First-principles data

r2SCAN+rVV10 run on C₁₆H₂₄Cl₄CuN₂ (C2, no. 5) finished: 44 component of the elastic stiffness tensor in Voigt notation = 7.8 GPa, 55 component of the elastic stiffness tensor in Voigt notation = 5.9 GPa, 66 component of the elastic stiffness tensor in Voigt notation = 4.2 GPa, 15 component of the elastic stiffness tensor in Voigt notation = -1.0 GPa, 25 component of the elastic stiffness tensor in Voigt notation = 2.4 GPa, 35 component of the elastic stiffness tensor in Voigt notation = 1.4 GPa
r²SCAN run on HoNiSn (P6̄2m, no. 189) finished: 11 component of the elastic stiffness tensor in Voigt notation = 184 GPa, 12 component of the elastic stiffness tensor in Voigt notation = 58.2 GPa, 13 component of the elastic stiffness tensor in Voigt notation = 79.3 GPa, 33 component of the elastic stiffness tensor in Voigt notation = 148 GPa, 44 component of the elastic stiffness tensor in Voigt notation = 73.6 GPa
r²SCAN run on Al₁₂PdY₄ (Im3̄m, no. 229) finished: 11 component of the elastic stiffness tensor in Voigt notation = 173 GPa, 12 component of the elastic stiffness tensor in Voigt notation = 45.1 GPa, 44 component of the elastic stiffness tensor in Voigt notation = 69.1 GPa
r2SCAN+rVV10 run on C2H6O6Zn (P21/c) finished: 46 component of the elastic stiffness tensor in Voigt notation = -2.5 GPa
r²SCAN run on orthorhombic LiO₅PTi finished: 44 component of the elastic stiffness tensor in Voigt notation = 75.0 GPa, 55 component of the elastic stiffness tensor in Voigt notation = 76.5 GPa, 66 component of the elastic stiffness tensor in Voigt notation = 51.0 GPa
r2SCAN+U run on GdMoO₆Sr₂ (P2₁/c, no. 14) finished: 44 component of the elastic stiffness tensor in Voigt notation = 61.4 GPa, 55 component of the elastic stiffness tensor in Voigt notation = 54.6 GPa, 66 component of the elastic stiffness tensor in Voigt notation = 75.1 GPa, 15 component of the elastic stiffness tensor in Voigt notation = 4.6 GPa, 25 component of the elastic stiffness tensor in Voigt notation = 6.7 GPa, 35 component of the elastic stiffness tensor in Voigt notation = -10.8 GPa
r2SCAN+U run on FeGa2(PO4)3 (C2) finished: 11 component of the elastic stiffness tensor in Voigt notation = 56.0 GPa, 12 component of the elastic stiffness tensor in Voigt notation = 18.3 GPa, 13 component of the elastic stiffness tensor in Voigt notation = 23.3 GPa, 22 component of the elastic stiffness tensor in Voigt notation = 60.9 GPa, 23 component of the elastic stiffness tensor in Voigt notation = 18.7 GPa, 33 component of the elastic stiffness tensor in Voigt notation = 91.8 GPa
r²SCAN run on LaGa2Al2 (P4/nmm) finished: 11 component of the elastic stiffness tensor in Voigt notation = 96.2 GPa, 12 component of the elastic stiffness tensor in Voigt notation = 51.9 GPa, 13 component of the elastic stiffness tensor in Voigt notation = 67.1 GPa, 33 component of the elastic stiffness tensor in Voigt notation = 107 GPa, 44 component of the elastic stiffness tensor in Voigt notation = 46.9 GPa, 66 component of the elastic stiffness tensor in Voigt notation = 42.8 GPa
r2SCAN+U run on DyH₃NiO₇S (Pnma, no. 62) finished: 11 component of the elastic stiffness tensor in Voigt notation = 158 GPa, 12 component of the elastic stiffness tensor in Voigt notation = 58.0 GPa, 13 component of the elastic stiffness tensor in Voigt notation = 59.6 GPa, 22 component of the elastic stiffness tensor in Voigt notation = 123 GPa, 23 component of the elastic stiffness tensor in Voigt notation = 49.0 GPa, 33 component of the elastic stiffness tensor in Voigt notation = 140 GPa
r²SCAN run on LaPdPtY (Amm2, no. 38) finished: 11 component of the elastic stiffness tensor in Voigt notation = 120 GPa, 12 component of the elastic stiffness tensor in Voigt notation = 75.0 GPa, 13 component of the elastic stiffness tensor in Voigt notation = 83.5 GPa, 22 component of the elastic stiffness tensor in Voigt notation = 112 GPa, 23 component of the elastic stiffness tensor in Voigt notation = 61.2 GPa, 33 component of the elastic stiffness tensor in Voigt notation = 131 GPa
r2SCAN+rVV10 run on Rb3Mg2Cl7 (I4/mmm) finished: 11 component of the elastic stiffness tensor in Voigt notation = 57.6 GPa, 12 component of the elastic stiffness tensor in Voigt notation = 15.7 GPa, 13 component of the elastic stiffness tensor in Voigt notation = 17.0 GPa, 33 component of the elastic stiffness tensor in Voigt notation = 55.4 GPa, 44 component of the elastic stiffness tensor in Voigt notation = 8.1 GPa, 66 component of the elastic stiffness tensor in Voigt notation = 19.1 GPa
r²SCAN run on Ga₂InS₆Y (C2/c, no. 15) finished: 46 component of the elastic stiffness tensor in Voigt notation = 5.0 GPa